With rev-vdW-DF2, we obtain for the reaction Si(CH3)(OC(CH3)(CHC(CH3)(O)))* → acac* + SiCH3* on Mo(110) (acac: acetylacetonate) a stretched Si-O bond length in the TS geometry (bond breaking) of 2.21 Å, a rigid-slab imaginary frequency at the first-order saddle point, given as a positive number of 96 cm⁻¹, a net charge on the adsorbate at the saddle point (Bader partitioning) of -1.68 e and a zero-point energy contribution to the forward activation barrier of -0.01 eV. Calculations on the reaction Si(CH3)(OC(CH3)(CHC(CH3)(O)))* → acac* + SiCH3* on Ru(0001) (acac: acetylacetonate) with rev-vdW-DF2 yield a stretched Si-O bond length in the TS geometry (bond breaking) of 2.51 Å, a rigid-slab imaginary frequency at the first-order saddle point, given as a positive number of 114 cm⁻¹, a net charge on the adsorbate at the saddle point (Bader partitioning) of -0.16 e and a zero-point energy contribution to the forward activation barrier of -0.05 eV. With rev-vdW-DF2, we obtain for the reaction Si(CH3)(OC(CH3)(CHC(CH3)(O)))* → acac* + SiCH3* on Ir(111) (acac: acetylacetonate) a stretched Si-O bond length in the TS geometry (bond breaking) of 2.42 Å, a rigid-slab imaginary frequency at the first-order saddle point, given as a positive number of 182 cm⁻¹, a net charge on the adsorbate at the saddle point (Bader partitioning) of 0.58 e and a zero-point energy contribution to the forward activation barrier of -0.02 eV.